{"compound": "ZnTa2O6", "space_group": "R3, #146", "system": "temperature: 300", "method": "r²SCAN", "lattice thermal conductivity along the most conductive direction at 300 K (BTE, r2SCAN) [W/m·K]": 3.37, "isotropic average of the lattice thermal conductivity tensor at 300 K without isotopic disorder (phonon Boltzmann equation, r2SCAN meta-GGA) [W/m·K]": 2.90, "fractional four-phonon contribution to the inverse lifetime of heat-carrying phonons at 300 K from Boltzmann transport theory at the r2SCAN level [%]": 24.3, "MFP below which phonons contribute 50% of κ_lat at 300 K (r²SCAN, BTE) [nm]": 9.5, "κph,a (300 K, r2SCAN BTE) [W/m·K]": 2.65, "lattice thermal conductivity along the b axis at 300 K (BTE, r2SCAN) [W/m·K]": 2.65}
{"compound": "V5PtZn2", "space_group": "P-4m2, #115", "method": "r²SCAN", "shear modulus μ [GPa]": 85, "elastic modulus [GPa]": 220}
{"compound": "Zr5Sn4", "space_group": "P63/mcm", "method": "r²SCAN", "volumetric mass density [g/cm^3]": 7.69, "energy relative to competing phases [meV atom⁻¹]": -38, "E_coh per atom [eV/atom]": 5.23, "density of states at the Fermi level [per eV per atom]": 0.48}
{"compound": "LaNbMoAl4", "space_group": "I-4m2, #119", "method": "r²SCAN", "mean E_vac for a set of vacancies [eV]": 1.94}
{"compound": "Zr3C2Bi2", "space_group": "R-3m, #166", "method": "r²SCAN", "heat of formation [eV/atom]": -0.79}
{"compound": "Mn3ScN4 (310)", "space_group": "Pm-3m, #221", "method": "r²SCAN", "E_surf [J/m^2]": 1.41}
{"compound": "WIr", "space_group": "P2/m", "method": "PBEsol", "volumetric mass density [g/cm^3]": 21.07, "energy relative to competing phases [meV atom⁻¹]": 138, "density of states at the Fermi level [per eV per atom]": 0.59}
{"compound": "Ba2SF2", "space_group": "P-3m1, #164", "method": "r²SCAN", "shear modulus μ [GPa]": 25, "elastic modulus [GPa]": 64}
{"compound": "Sc4Hf3ZrFe16", "space_group": "R3m", "method": "r²SCAN", "volumetric mass density [g/cm^3]": 8.08, "energy relative to competing phases [meV atom⁻¹]": 1, "E_coh per atom [eV/atom]": 5.03, "density of states at the Fermi level [per eV per atom]": 0.35}
{"compound": "CoPS", "space_group": "P2_13, #198", "method": "r²SCAN+rVV10", "volumetric mass density [g/cm^3]": 5.17, "energy relative to competing phases [meV atom⁻¹]": 13, "E_coh per atom [eV/atom]": 4.50, "experimental value": "CoPS (pyrite-type derivative): density = 5.08 g/cm³ (298 K, tetragonal, X-ray density)"}
{"compound": "Nb12N13", "space_group": "I-4m2", "method": "r²SCAN", "calculated bandgap energy [eV]": 0.00}
{"compound": "Fe4AlB6", "space_group": "Cmmm, #65", "method": "r²SCAN", "largest local moment [μB]": 2.58, "spontaneous magnetization [T]": 1.09, "absolute DOS spin polarization at EF [%]": 23, "magnetic energy difference ΔE = E_other − EFM (lowest-energy other order) [meV per magnetic atom]": 24}
{"compound": "Hf3Tl2GaB3", "space_group": "P321, #150", "method": "PBEsol", "shear modulus μ [GPa]": 62, "elastic modulus [GPa]": 159}
{"compound": "LaGaSb2 (151)", "space_group": "C222_1, #20", "method": "r²SCAN+rVV10", "E_surf [J/m^2]": 0.87}
{"compound": "La12AlGe8Si3", "space_group": "Amm2, #38", "method": "r²SCAN", "magnetic moment per atom [Bohr magnetons per atom]": 0.00}
{"compound": "HfZrSe4", "space_group": "C2/c, #15", "method": "r²SCAN+rVV10", "heat of formation [eV/atom]": -1.53}
{"compound": "Mg4CrZn5Sn6As16", "space_group": "P-4", "method": "r²SCAN+rVV10", "K0 [GPa]": 59}
{"compound": "Co2Ir5Ge", "space_group": "Amm2", "system": "(100) surface, slab: large", "method": "RPBE", "RPBE adsorption energy of N [eV]": -0.75, "RPBE adsorption energy of O [eV]": 0.07, "RPBE adsorption energy difference E_ads(N) − E_ads(O) [eV]": -0.82}
{"compound": "Y2CuAu3", "space_group": "Cm, #8", "method": "r²SCAN", "V/N [Å³/atom]": 20.6}
{"compound": "TmAgGe", "space_group": "P-62m, #189", "method": "r²SCAN", "V/N [Å³/atom]": 19.9}
{"compound": "ZrPt", "space_group": "P63/mmc", "method": "r²SCAN", "heat of formation [eV/atom]": -0.95, "experimental value": "ZrPt (Cmcm): formation enthalpy = -190 kJ/mol, or -0.99 eV/atom"}
{"compound": "Si5C4", "space_group": "P-4m2, #115", "method": "r²SCAN", "volumetric mass density [g/cm^3]": 3.01, "E_coh per atom [eV/atom]": 6.15}
{"compound": "K5Mo4SbO16", "space_group": "P-1", "system": "no spin", "method": "r²SCAN", "calculated direct gap Eg^dir [eV]": 3.63}
{"compound": "H3P7O9 (001)", "space_group": "P-1, #2", "system": "alternate slab termination", "method": "r²SCAN", "remark": "perhaps lowered by a distortion", "E_surf [J/m^2]": 0.19}
{"compound": "KB2C4N (001)", "space_group": "P-1, #2", "method": "r²SCAN+rVV10", "work function Φ [eV]": 2.30}
{"compound": "BaHfSe2S", "space_group": "Pnma, #62", "method": "r²SCAN+rVV10", "heat of formation [eV/atom]": -2.02}
{"compound": "KRh2O4", "space_group": "Pmmn, #59", "method": "r²SCAN", "K0 [GPa]": 84}
{"compound": "ZnTeO4", "space_group": "P2_1/c, #14", "method": "HSE06", "magnetic moment per atom [Bohr magnetons per atom]": 0.00}
{"compound": "Cu5AuGe5BO18", "space_group": "P1, #1", "method": "r²SCAN+U", "K0 [GPa]": 69}
{"compound": "AcCu3", "space_group": "Immm, #71", "method": "r²SCAN+rVV10", "magnetic moment per atom [Bohr magnetons per atom]": 0.00}
{"compound": "ScZr2VN4", "space_group": "I4/mmm, #139", "method": "r²SCAN", "V/N [Å³/atom]": 11.3}
{"compound": "La4SiTe3", "space_group": "Pm-3m", "method": "r²SCAN+rVV10", "volumetric mass density [g/cm^3]": 6.09, "energy relative to competing phases [meV atom⁻¹]": 53, "E_coh per atom [eV/atom]": 5.25, "density of states at the Fermi level [per eV per atom]": 0.43}